At the HISS level, a single N-for-O substitution in an amorphous oxide with cation composition In:Ga:Zn = 1:1:4 (at an O site originally bonded to Ga at 1.83 Å, Zn at 1.98 Å, In at 2.05 Å) (remark: a learned potential made the glass; not checked against measurements, and a related check on crystals missed; a single hole may be bound too weakly; one site in one model; includes a lasting rearrangement of the glass) shows a charge-state transition level (+/0) under the CBM of 0.70 eV and a charge-state transition level (+/0) referenced to the VBM of 2.44 eV.
According to rev-vdW-DF2, the band of the symmetric Ge-O stretch of OH bonded to Ge (one mode per cell) at the reacting site before the step Ge-O-H* + Hf(NMe2)4 → Ge-O-Hf(NMe2)3* + HNMe2 (earlier: GeCl4 binds at O-H and loses Cl as HCl, then H2O replaces the grafted group's Cl with OH, releasing HCl (three times)) on α-cristobalite SiO2(101) with a single-silanol density of 4.9 nm⁻² (1.6 nm² cell) (remark: not checked against measurements; less sure, as it couples to atoms that were held) has an IR intensity per cell with the field normal to the surface of 1.2 km/mol.
According to rev-vdW-DF2, a bilayer of GaSe-type GaInS2 (S-Ga-In-S from the bottom) on HfSe2 in AbC CbbC stacking (sites lettered from the bottom, anions in capitals, strained to a common lattice) (remark: not checked against measurements) has a change in electrostatic potential from the bottom vacuum to the top vacuum of -211.8 mV.
At the ωB97M-V/SMD//B3LYP-D4 level, the aqueous cleavage of the Ge-Si bond of Ge(SiH3)(OH)2-SiH3 (a cluster model of SiGe) by water (1 further explicit water, in pure water, direct path with no adduct) (remark: this method missed its lab check; ωB97M-V's barriers for Ge and SiGe are far above those from measured etch rates) shows a gas-phase electronic term ΔE‡_gas of the Gibbs energy of activation at 25 °C of 138.3 kJ/mol, a continuum solvation contribution to the Gibbs energy of activation at 25 °C of -8.7 kJ/mol, a ZPE part of the Gibbs barrier (25 °C) of 0.4 kJ/mol, a ΔH‡_thermal (25 °C, excl. ZPE) of -1.4 kJ/mol and a −TΔS contribution to ΔG‡ at 25 °C of 37.7 kJ/mol.
At the r2SCAN + transition-state theory with a kT/h prefactor level, ordinary La–O bond in the vicinity of the interface of amorphous La2O3 on amorphous HfO2 (0.9 Å into the amorphous HfO2 from interface 1, total charge 0, reaction: La-O + H2 → La-H + H-O) (remark: one path at one site in one model; the H2 is bound to the site; not checked against measurements) shows a decadic logarithm of the forward rate constant in 1/s, corrected for zero-point energy, at 125 °C of 7.5, a decadic logarithm of the forward rate constant in 1/s, corrected for zero-point energy, at 400 °C of 9.9, a log10 k_−1 (k_−1 in s⁻¹, reverse step, ZPE-corrected) at 125 °C of 10.2 and a log10 k_−1 (k_−1 in s⁻¹, reverse step, ZPE-corrected) at 400 °C of 11.5.
According to RPBE//r2SCAN+rVV10, the etch step (*N)2SiF2 + HF(g) + HF(g) → (*N)SiF3 + *NH + HF(g) (HF breaking the Si-N back bond, with a second HF as the proton's relay; once the site has reacted with 1 HF; the site also has a dative bond to *NH2) on β-Si3N4(0001) with 6.0 NH2 and 6.0 NH per nm² (1.50 nm² cell) (remark: not checked against measurements) has a reaction energy from the separated reactants to the separated products of 0.36 eV and a final-state energy before desorption, relative to the separated reactants of 0.11 eV.
According to r²SCAN, a free-standing 1.68 nm thick (10-10) film of Pd2Si (P-62m) (21 atomic layers, both faces Pd-terminated and cut 0.34 Å above the next Si layer, 300 K, current along [0001], by projection on atomic spheres) has a fraction of the ballistic conductance carried by layer 7 from the top (Pd) of 4.6 %, a fraction of the ballistic conductance carried by layer 8 from the top (Pd) of 4.7 %, a fraction of the ballistic conductance carried by layer 9 from the top (Si) of 2.0 %, a fraction of the ballistic conductance carried by layer 10 from the top (Pd) of 3.7 % and a layer-resolved ballistic conductance fraction (layer 11 from the top, mixed Pd–Si plane) of 10.3 %.
At the HSE06 on r2SCAN geometries level, an O atom (bonded to 1 In and 2 Ga; 3.58 Å from the defect) at an O vacancy holding one H (charge -1; as H on metal; the missing O was bonded to 1 In and 2 Ga; nearest metals Ga at 1.7 Å, Ga at 1.8 Å, In at 2.4 Å, Zn at 2.8 Å and Zn at 3.2 Å) in amorphous form of InGaZnO4 (remark: such values missed their lab check; a learned potential made the glass; metals trap two of the electrons, and in HSE06 such forms are almost never as stable as charge +1) shows an electric quadrupole coupling constant C_Q of the O-17 nucleus of 6.03 MHz.
According to B3LYP-D4/C-PCM, the first intermediate in the aqueous cleavage of the Si-C bond of SiF3-CH=CH2 (a cluster model of a low-k film, as made or after a plasma) by F⁻ (3 further explicit waters, etchant at 1 mol/L, associative path; at this point: adduct) has a d(Si–C) for the bond to the leaving group of 1.859 Å.
According to HSE06 on r2SCAN geometries, an In atom (bonded to 5 O; 3.16 Å from the defect) at interstitial H (charge -1; as H on metal; nearest metals Ga at 1.6 Å, Ga at 1.8 Å, Ga at 2.9 Å, Ga at 3.1 Å and In at 3.2 Å) in amorphous oxide of In and Ga in the atomic ratio 1:2 (remark: such values missed their lab check, which had only other elements; a learned potential made the glass; usually not the lowest form at this charge; includes a lasting rearrangement of the glass) has a ¹¹⁵In NMR quadrupolar coupling parameter C_Q of -238 MHz.
At the r2SCAN+rVV10 on rescaled r2SCAN geometries level, the V_C–F complex in W2C (tungsten carbide) (P-31m, No. 162) (the lowest of the inequivalent C sites, F next to 6 W and 1 C, including the vacancy's formation, F taken from F2 gas, removed C referred to the pure element) (remark: not checked against measurements) shows an E_sol (no ZPE) of -0.14 eV and an energy of dissolution (r2SCAN ZPVE included) of -0.12 eV.
At the r2SCAN+rVV10 level, a surface O atom (bonded to 2 Al, and to Ga of the adsorbate; level with the adsorbate-free surface's top heavy atom) beside intact adsorbed GaMe3 on clean a-Al2O3 slab (coverage 0.90 per nm²) (remark: one small patch, and a learned potential made the glass; partly dissociated, with a bond stretched by over 18%; at best metastable, as a reacted form is lower) shows a d_min(O–Al) of 1.78 Å, a distance from O to its farthest bonded Al neighbor of 1.83 Å and a r(O_surf–Ga_ads) of 1.91 Å.
At the rev-vdW-DF2 level, an ordered monolayer of the thiol C18H38S (R-SH → RS* + ½ H2, R = octadecyl) on clean Co(0001) (5.44 molecules per nm², 2 per cell) shows a gauche defect count of the molecular tails of 0 per cell, a ⟨N_bonds⟩ (molecule–surface) of 2.5 per molecule and an average S–Co bond length (molecule–surface) of 2.25 Å.
According to rev-vdW-DF2, the reaction Si2Cl6* → 2 SiCl3* on Si-terminated PtSi(011) (axes b < a < c) precovered with 15.8 Si per nm² (1.58 nm² cell) (remark: this method missed its lab check on clean surfaces' barriers; the search may have missed a lower arrangement of the layer; DFT didn't follow the whole path) has an energy barrier for the surface reaction from the adsorbed initial state of 0.66 eV and a transition-state energy relative to the gas-phase reactant of 0.06 eV.
At the ωB97M-V/C-PCM//B3LYP-D4 level, the cleavage of the Ge–Si bond by aqueous OH⁻ in the GeH(SiH3)F-SiH3 cluster model of SiGe (3 further explicit waters, etchant at 1 mol/L, associative path) (remark: this method missed its lab check; ωB97M-V's barriers for Ge and SiGe are far above those from measured etch rates) shows a maximum Gibbs energy rise from the reactants or any minimum to a later transition state at 25 °C of 106.5 kJ/mol and a common logarithm of the transition-state theory (TST) rate per bond per second in 1 molar etchant at 25 °C of -5.9.
At the transition-state theory with Eckart tunneling on CCSD(T)//ωB97X-D3(BJ) level, the gas-phase reaction Ta(CH3)2(OH)Cl2 + H2O → Ta(CH3)(OH)2Cl2 + CH4 (remark: the same calculation in ωB97M-V missed its lab check on rates; its basis overbinds saddles with such heavy atoms, so the barrier is probably too low) shows a log10 of the high-pressure-limit rate constant (cm³ molecule⁻¹ s⁻¹) at 100 °C of -18.6, a log10 of the high-pressure-limit rate constant (cm³ molecule⁻¹ s⁻¹) at 200 °C of -17.7, a log10 of the high-pressure-limit rate constant (cm³ molecule⁻¹ s⁻¹) at 300 °C of -17.0 and a log10 of the high-pressure-limit rate constant (cm³ molecule⁻¹ s⁻¹) at 400 °C of -16.5.
According to PBEsol ΔSCF on r2SCAN+rVV10 geometries, a surface Si atom (bonded to 3 Si, and to N of the adsorbate; 1.1 Å below the adsorbate-free surface's top heavy atom) beside intact adsorbed pyridine on bare Si(111), with adatoms and rest atoms (2×2) (coverage 0.65 per nm²) (remark: the real surface's full reconstruction is left out) has a Si 2p3/2 core ionization energy (relative to the vacuum level of the surface with no adsorbate, calibrated using one experimental peak) of 104.89 eV and a silicon 2p3/2 core-electron binding energy shift (ΔCEBE) from the same level in the substrate of 0.66 eV.
According to r²SCAN, a suspended (112)-oriented film, 1.43 nm in thickness, of Pt2Si (platinum silicide) (I4/mmm, No. 139) (7 atomic layers) has a density of states at the Fermi level of 0.304 states/(eV atom).
At the LAK with a full core hole on r2SCAN geometries level, an O atom (of a hydroxyl; neighbours Zn at 1.92 Å (which has 4 O), Zn at 2.08 Å (5 O), Zn at 2.09 Å (4 O); H at 1.003 Å; 1.0 Å from the defect) at interstitial H (charge +1; as a hydroxyl; nearest metals Zn at 2.5 Å, Zn at 2.6 Å, Zn at 2.6 Å, Zn at 2.7 Å and Zn at 2.7 Å) in amorphous Ga-Zn oxide (Ga:Zn = 1:5) (remark: such values missed their lab check; a learned potential made the glass; includes a lasting rearrangement of the glass) shows a change in oxygen K-edge X-ray absorption onset energy from that of the same atom without the defect of 1.82 eV and an O K-edge XAS spectral centroid relative to that of the same atom in the absence of the defect of 0.94 eV.
According to RPBE//rev-vdW-DF2, the reaction Ru(cymene)(chd)* → Ru(cyclo[C(CH(CH2)(CH3))CHCHC(CH3)CHCH])(chd)* + H* on Ru(10-15) precovered with 5.9 CO per nm² (1.69 nm² cell, chd: 1,3-cyclohexadiene, cymene: p-cymene) has a ΔΔE_TS (covered − clean, each vs. gas phase) of 3.50 eV.
According to PBEsol on HSE06 geometries, Co at an interstitial site in zinc blende SiGe (an ordered alloy, charge 0, spin 3/2, about Td symmetry, nucleus: Si with 4 Ge at 2.41 to 2.44 Å and 1 Co at 2.44 Å, 2.44 Å from the atom with the most spin, mean of 4 alike) (remark: not a gapped ground state in this method) has a ∫(ρ↑ − ρ↓) dV over the atom's Voronoi cell of 0.052 electrons.
At the PBEsol + Landauer transport level, the carbon-containing Σ = 3 (111)[1-10] symmetrical tilt (coherent twin) boundary in face-centred cubic Ir (interstitial, 3.12 solute atoms per nm²) (remark: the same calculation in r2SCAN missed its lab check on pure metals' clean boundaries; the solute hardly binds there; the solute's site lies off the boundary plane; may not be converged) shows a solute-induced increase in specific grain boundary resistance of 0.0952 fΩ m², an AR of 0.192 fΩ m², a 1 − T̄ (T̄ = mean electron transmission probability) of 26.8 % and a ballistic Landauer conductance per unit area of 1.401 ×10¹⁵ S/m².
At the optB88-vdW//rev-vdW-DF2 level, the decomposition of chemisorbed or physisorbed SiClI2 to surface-bound SiClI and I on Co/Si-terminated CoSi2(110) (remark: the same calculation in rev-vdW-DF2 missed its lab check; the saddle has no imaginary mode on a rigid slab) shows an energy barrier for the surface reaction from the adsorbed initial state of 0.11 eV.
At the HSE06 at r2SCAN's lattice level, Sr at the La position adjacent to N at the O position in rhombohedral AlLaO3 (R-3c, No. 167) (charge +2, C1 symmetry, local vibrational mode: the 2nd highest of 3 found about its light atoms, mainly a stretch of O-N) (remark: its lab check passed, but had no case like this) shows a harmonic vibrational wavenumber of 898 cm⁻¹.
At the LC-ωPBE level, V_O near the SiO2/Si(001) interface (5.9 Å into the amorphous SiO2 from interface 1, total charge 0, reaction: Si-Si + a free H atom → Si• + H-Si, or a bridge of H) (remark: one path at one site in one model; an end point may not be fully relaxed; may include a change elsewhere in the stack; the path dips below its start; not checked against measurements) shows an energy of reaction (final minus initial state) of -0.83 eV.
According to PW6B95-D3(BJ)//ωB97X-D3(BJ), vapor-phase SiCl2 insertion into a bond of WBr5 producing W(SiBrCl2)Br4 (remark: the same calculation in ωB97M-V missed its lab check on transition metals' reaction enthalpies; strong spin-orbit coupling is left out; the bond is only partly broken in the product) has a Δ_rH(298 K) of -165.0 kJ/mol.
According to HSE06-D3(BJ)//r2SCAN+rVV10, a neutral Se atom on Ge's site in Ge(110) surface with H termination (1.36 nm² cell) (remark: r2SCAN+rVV10 missed its lab check; the dopant has lost some of that site's bonds) has a surface segregation energy from the 6th atomic layer, negative if favorable of -0.91 eV and a ΔE_seg (6th layer → top layer, H from the top-layer site lost as ½ H2(g)), negative when favorable of -1.33 eV.
At the r2SCAN on HSE06 geometries level, Si at the Hf position adjacent to Sc at the Hf position in baddeleyite-type HfO2 (charge -2, spin 1/2, about C1 symmetry) shows a spin population summed over all Hf atoms of 0.05 electrons, a spin population summed over all O atoms of 0.34 electrons, a spin population summed over all Sc atoms of 0.00 electrons and a spin population summed over all Si atoms of 0.61 electrons.
At the r²SCAN level, Ga at the Ti position in cubic TiSrO3 (Pm-3m, No. 221) shows a Ga dopant offset from the lattice site at q = +1 of 0.16 Å.
At the r²SCAN level, an O atom (bonded to 1 In and 3 Zn; 3.84 Å from the defect) (the higher in shift of 2 such) at an O vacancy (charge +2; the missing O was bonded to 4 Zn; nearest metals Zn at 2.2 Å, Zn at 2.4 Å, Zn at 2.5 Å, Zn at 2.8 Å and Zn at 3.5 Å) in amorphous oxide of In and Zn in the atomic ratio 1:3 (remark: not checked against measurements; a learned potential made the glass; without the cell's charged background, about 0.2 eV higher per unit of positive charge; with the core hole its sign may differ) shows an initial-state O 1s core-level binding energy shift relative to the O average in the defect-free film of 0.38 eV and an initial-state O 1s core-level binding energy shift relative to the same atom in the defect-free structure of 0.17 eV.
At the r2SCAN+rVV10//rev-vdW-DF2 level, *AlCl2I → *AlClI + *Cl on Ni2Al3(10-11) (Al-terminated) (remark: the same calculation in rev-vdW-DF2 missed its lab check) shows an energy barrier for the surface reaction from the adsorbed initial state of 0.47 eV and a transition-state energy relative to the gas-phase reactant of -2.34 eV.
At the r2SCAN+rVV10 level, polar orthorhombic (Pca21) Hf0.5Zr0.5O2 with uncompensated vacancies on 1.56% of the O sites (clamped to the polar phase's (111) plane at 0% biaxial strain, in its own lowest orientation, one quasi-random Hf16Zr16O63 cell) (remark: not checked against measurements) shows an energy difference from the polar Pca2_1 film, E − E_film(Pca2_1) of 0.0 meV per formula unit.